Computed values

crystal  space group  case  method  result
trigonal PbAlTe<sub>3</sub>  P-31m  -  rVV10  electronic DOS in a window of about ±0.2 eV centered on the Fermi energy 0.753 states/eV per atom
ZrO  P4/nmm  -  DFT-HSE06  electronic DOS in a window of about ±0.2 eV centered on the Fermi energy 0.223 states/eV per atom; average band velocity magnitude at E<sub>F</sub> 4.779 10⁵ m/s
VSTe  P3m1  on the lattice of SnSTe  HSE06+D3(BJ)  electronic DOS in a window of about ±0.2 eV centered on the Fermi energy 0.429 states/eV per atom; degree of spin polarisation around E<sub>F</sub> 38.93 %; maximum local spin moment 1.856 Bohr magnetons
TaWMo2P4  Amm2  -  optPBE-vdW  electronic DOS in a window of about ±0.2 eV centered on the Fermi energy 0.379 states/eV per atom
B2 RuV  -  -2% biaxial strain in the (111) plane  rSCAN  electronic DOS in a window of about ±0.2 eV centered on the Fermi energy 1.513 states/eV per atom; average band velocity magnitude at E<sub>F</sub> 3.224 10⁵ m/s; E(ε) − E(0) 14.00 meV/atom; average in-plane normal stress (+ tensile, − compressive) -8.544 GPa
cubic Y<sub>3</sub>SiC  Pm-3m  -  DFT-HSE06  electronic DOS in a window of about ±0.2 eV centered on the Fermi energy 0.355 states/eV per atom
orthorhombic MoNbHf  Imma  -  OFR2  electronic DOS in a window of about ±0.2 eV centered on the Fermi energy 1.032 states/eV per atom
ScSi2  P21/m  on the lattice of TiSi2  MS0  electronic DOS in a window of about ±0.2 eV centered on the Fermi energy 0.315 states/eV per atom
tetragonal HfAsN  P4/nmm  -  DFT-HSE06  electronic DOS in a window of about ±0.2 eV centered on the Fermi energy 0.059 states/eV per atom
rhombohedral Al<sub>4</sub>GaN<sub>2</sub>As<sub>3</sub>  R3m  +1.5% biaxial strain in the (0001) plane, other dimensions held  r²SCAN+SOC  electronic DOS in a window of about ±0.2 eV centered on the Fermi energy 0.034 states/eV per atom; E(ε) − E(0) 5.286 meV/atom; average in-plane normal stress (+ tensile, − compressive) 3.137 GPa
tetragonal Sn<sub>2</sub>Sc<sub>2</sub>La<sub>2</sub>N  I4/mmm  -  DFT-PBEsol  electronic DOS in a window of about ±0.2 eV centered on the Fermi energy 0.856 states/eV per atom; shear modulus (VRH average) 45.11 GPa; VRH Young's modulus 113.3 GPa; C<sub>11</sub> 146.7 GPa; C<sub>12</sub> 62.73 GPa; C<sub>13</sub> 33.94 GPa
Pd2Si  P-62m  -  AM05  electronic DOS in a window of about ±0.2 eV centered on the Fermi energy 0.199 states/eV per atom
tetragonal Au<sub>4</sub>Si  I-42m  -1.5% uniaxial strain along [110]  DFT-PBEsol  electronic DOS in a window of about ±0.2 eV centered on the Fermi energy 0.126 states/eV per atom; E(ε) − E(0) 0.414 meV/atom; uniaxial normal stress (compression negative) -0.584 GPa
tetragonal PdBaSi<sub>3</sub>  I4mm  -  WC  electronic DOS in a window of about ±0.2 eV centered on the Fermi energy 0.383 states/eV per atom
trigonal AlGa<sub>3</sub>N<sub>2</sub>P<sub>2</sub>  P3m1  +0.75% uniaxial strain along [11-20]  MS-PBEl  electronic DOS in a window of about ±0.2 eV centered on the Fermi energy 0.071 states/eV per atom
tetragonal Sn<sub>2</sub>Hg<sub>2</sub>Sr  I4/mmm  -  DFT-r2SCAN  electronic DOS in a window of about ±0.2 eV centered on the Fermi energy 0.261 states/eV per atom
VMoN  P4/nmm  -  SG4  electronic DOS in a window of about ±0.2 eV centered on the Fermi energy 0.551 states/eV per atom
Y3GaSe2  Immm  +2% biaxial strain in the (001) plane  HSE03  electronic DOS in a window of about ±0.2 eV centered on the Fermi energy 0.183 states/eV per atom; E(ε) − E(0) 7.978 meV/atom; average in-plane normal stress (+ tensile, − compressive) 2.542 GPa
orthorhombic RuTi<sub>3</sub>  Immm  +1% biaxial strain in the (001) plane  DFT-HSE06  electronic DOS in a window of about ±0.2 eV centered on the Fermi energy 0.738 states/eV per atom; average band velocity magnitude at E<sub>F</sub> 3.163 10⁵ m/s; E(ε) − E(0) 3.059 meV/atom; average in-plane normal stress (+ tensile, − compressive) 3.068 GPa
tetragonal InCuPd<sub>2</sub>  P4/mmm  -  DFT-HSE06  electronic DOS in a window of about ±0.2 eV centered on the Fermi energy 0.169 states/eV per atom; average band velocity magnitude at E<sub>F</sub> 8.800 10⁵ m/s
MoIr2Ga  P4/mmm  -  BEEF-vdW  electronic DOS in a window of about ±0.2 eV centered on the Fermi energy 0.452 states/eV per atom; average band velocity magnitude at E<sub>F</sub> 5.531 10⁵ m/s
rhombohedral Mo<sub>2</sub>VZr<sub>2</sub>  R-3m  on the lattice of Ti2VMo2  BLYP  electronic DOS in a window of about ±0.2 eV centered on the Fermi energy 1.095 states/eV per atom
monoclinic Al<sub>2</sub>GaMg<sub>2</sub>  P2/m  -  DFT-PBEsol  electronic DOS in a window of about ±0.2 eV centered on the Fermi energy 0.393 states/eV per atom; direction-averaged ω<sub>p</sub> 9.117 eV; ⟨ρλ⟩ (orientational average) 7.481 10⁻¹⁶ Ω m²
hexagonal Hg<sub>3</sub>Pt<sub>2</sub>Sr  P6/mmm  -  DFT-PBEsol  electronic DOS in a window of about ±0.2 eV centered on the Fermi energy 0.408 states/eV per atom